With r²SCAN, we obtain for an O atom (bonded to 3 In and 1 Zn; 3.77 Å from the defect) at interstitial H (charge -1; as a hydroxyl; nearest metals Zn at 2.7 Å, Ga at 2.7 Å, Zn at 2.7 Å, In at 2.8 Å and In at 3.0 Å) in amorphous In-Ga-Zn oxide (In:Ga:Zn = 4:2:3) (remark: not checked against measurements; a learned potential made the glass; metals trap two of the electrons, and in HSE06 such forms are almost never as stable as charge +1; includes a lasting rearrangement of the glass; without the cell's charged background, about 0.2 eV higher per unit of positive charge; with the core hole its sign may differ) an initial-state O 1s binding energy relative to the average for oxygen in the defect-free film of -0.30 eV and a change in the atom's initial-state O 1s binding energy on introducing the defect of -0.11 eV. Calculations on an O atom (bonded to 3 Ga; to 1 In and 3 Ga without the defect; 3.47 Å from the defect) at interstitial H (charge +1; as a hydroxyl; nearest metals Ga at 2.3 Å, Ga at 2.4 Å, Ga at 2.5 Å, Ga at 2.8 Å and Ga at 3.4 Å) in amorphous In-Ga oxide (In:Ga = 1:5) with LAK on r²SCAN geometries (remark: such values missed their lab check; a learned potential made the glass; includes a lasting rearrangement of the glass; the sign means little, as η is near 1) yield a nuclear quadrupole coupling constant C_Q of ¹⁷O of -1.97 MHz. With PBEsol, we obtain for the rutile phase of TiO$_2$ ((110) film strained 25% of the way to the lattice of IrO2, space group Cmm2, the ideal rutile cell's axes a ≤ b, single domain at 0 K and fixed strain) (remark: the same calculation in r2SCAN+rVV10 missed its lab check; functionals disagree on whether it's polar; the cell is polar, so this may be a frozen ferroelectric's response; undoped rutile TiO2 comes out much too soft) an orientationally averaged static dielectric constant of 242, an out-of-plane static dielectric constant of 250, a static κ along the a axis of 232, a static permittivity in the b direction of 232 and a static relative permittivity along the c axis of 263. With r²SCAN-D4//ωB97X-D3(BJ), we obtain for the process SiF$_2$(NH$_3$)(g) + e⁻ → SiF(NH$_3$)(g) + F⁺(g) + 2e⁻ (remark: not checked against measurements) a thermochemical threshold at 0 K of 23.89 eV. With rev-vdW-DF2, we obtain for Si(CH$_3$)$_2$(OC(CH$_3$)(CHC(CH$_3$)(O))) on a (110)-oriented molybdenum surface a shortest adsorbate-to-substrate C–Mo bond distance of 2.23 Å, a shortest adsorbate-to-substrate O–Mo bond distance of 2.11 Å, a shortest adsorbate-to-substrate Si–Mo bond distance of 2.65 Å, a r$_{max}$(C–C), adsorbate-internal bonds of 1.51 Å, a longest intra-adsorbate C-O bond length of 1.48 Å and an adsorbate O–Si bond length of 1.87 Å. Calculations on non-polar orthorhombic (Pbcn) Hf0.5Zr0.5O2 with In on 3.12% of the cation sites and Ta on 3.12% of the cation sites (stress-free, one quasi-random Hf15Zr15InTaO64 cell) with r²SCAN+rVV10 yield an effective coordination number (ECN) of Ta of 5.8, an average bond length of Ta of 1.987 Å, an effective coordination number (ECN) of O of 2.9 and an average bond length of O of 2.085 Å. With r²SCAN+rVV10, we obtain for GaAs(110) slab, initially bare, with Cl surface coverage of 3.0 atoms per square nanometre (simulation cell with a 1.35 nm² cross-section parallel to the surface) (remark: a rebuilt layer, which a real surface needn't reach; this method missed its lab check on level shifts) a vacuum-referenced valence-band maximum (VBM) of the slab of -5.84 eV and a LUMO level of the slab relative to vacuum of -4.63 eV. With PBEsol ΔSCF on r²SCAN geometries, we obtain for $\mathrm{Mg_{Si}}$–$\mathrm{Mg_{Si}}$ in alpha-quartz silica (charge -2, atom: Mg with 4 O at 1.85 to 2.03 Å, part of the defect) (remark: such values missed their lab check, which had only other elements; the frozen core may make Mg's shifts 10 to 20% too large) a Mg 2p core-level binding energy shift relative to substitutional Mg on the Si site in charge state -2 of 1.23 eV. With r²SCAN-D4/SMD//B3LYP-D4, we obtain for the wet-etch reaction in which aqueous HF cleaves the Si-O bond of SiF$_3$-OPO(OH)$_2$ (a molecular model of phosphosilicate glass) (microsolvated by 3 extra waters, 1 mol/L etchant, associative route) (remark: this method missed its lab check) a Gibbs free energy of association of the separated reactants into the reactant complex at 25 °C of -9.9 kJ/mol, a ΔG at 25 °C from the separated reactants to the first transition state (Si–F bond formation with hydrogen transfer) of -7.9 kJ/mol, a free energy of intermediate 1 (adduct) at 25 °C with respect to the separated reactants of -52.1 kJ/mol, a ΔG$_{TS2}$ relative to the free reactants (Si-O bond forming, T = 25 °C) of -38.3 kJ/mol, a G(INT2, adduct) − G(separated reactants) at 25 °C of -59.0 kJ/mol and a Gibbs energy ΔG of transition state 3 (hydrogen transfer step) with respect to infinitely separated reactants at 25 °C of -22.6 kJ/mol. Calculations on the gas-phase dissociative electron attachment e⁻ + CH2C≡CH → CH2C + CH⁻ (parent molecule: propargyl radical) with CCSD(T)//ωB97X-D3(BJ) (remark: not checked against measurements) yield a thermochemical threshold at 0 K of 5.44 eV. With ωB97X-D3(BJ), we obtain for gaseous Ir(CH3)(CO)4 a molecular dipole moment of 0.53 D. With transition-state theory on PBE0-D3(BJ) on r²SCAN+rVV10 geometries, we obtain for one CH4 molecule in OH-containing amorphous SiO$_2$ (OH/Si molar ratio 1/6, cell composition Si$_{36}$O$_{75}$H$_6$) (remark: not checked against measurements; the glass is a bond-switching model; uncertain by an order of magnitude or more; a real film may be far more permeable; in some cells counted from a lower form of the glass, or a lower path may be missing) a log10 of the permeability coefficient in mol/(m·s·Pa) at infinite dilution and 25 °C, median over 5 simulation cells of -31.3, a log10 of the permeability coefficient in mol/(m·s·Pa) at infinite dilution and 200 °C, median over 5 simulation cells of -25.1 and a log10 of the permeability coefficient in mol/(m·s·Pa) at infinite dilution and 400 °C, median over 5 simulation cells of -21.9.